Computed values

r2SCAN+rVV10 with PBEsol's Born charges and ε∞ run on Sn3Ba4O10 in I4/mmm finished: static dielectric constant (at 0 K) = 17.3
r2SCAN+rVV10 with PBEsol's Born charges and ε∞ run on Ca3Zr2O7 in Cmc21 (remark: not checked against measurements) finished: static dielectric constant (at 0 K) = 23.6
LDA run on AlSmO3 in Pnma finished: static dielectric constant (at 0 K) = 18.5
r2SCAN+rVV10 with PBEsol's Born charges and ε∞ run on Ca3Ti2O7 in Cmc21 (remark: this method missed its lab check; the cell is polar, so this may be a frozen ferroelectric's response) finished: static dielectric constant (at 0 K) = 71.3
LDA run on perovskite ScTbO3 finished: static dielectric constant (at 0 K) = 24.2
PBEsol run on Hf2Ba3O7 in I4/mmm finished: static dielectric constant (at 0 K) = 35.1
PBEsol run on perovskite ScPrO3 finished: static dielectric constant (at 0 K) = 25.3
PBEsol run on HfPbO3 in R3c (remark: not checked against measurements; the cell is polar, so this may be a frozen ferroelectric's response) finished: static dielectric constant (at 0 K) = 75.0